First-principles data

As measured, Li2PbGeS4 (I-42m) has a band gap of 2.41 eV (tetragonal). According to HSE06, Li2PbGeS4 (I-42m) has a calculated minimum direct band gap of 3.10 eV and a calculated E_g (with SOC) of 2.16 eV.

According to HSE06, In2SeS (P3m1) has a calculated minimum direct band gap of 2.02 eV and a calculated E_g (with SOC) of 1.03 eV.

At the HSE06+D3 level, Ag2Al2Te3S (C2) shows a calculated minimum direct band gap of 2.25 eV, a calculated E_g (with SOC) of 2.13 eV, a D_calc of 5.31 g/cm^3 and an E_compound − E_competing phases of 46 meV atom⁻¹.

According to HSE06, BaGa2B2O7 (Cmcm) has a calculated minimum direct band gap of 6.02 eV, a calculated E_g (with SOC) of 5.99 eV, a D_calc of 4.55 g/cm^3 and an E_compound − E_competing phases of -7 meV atom⁻¹.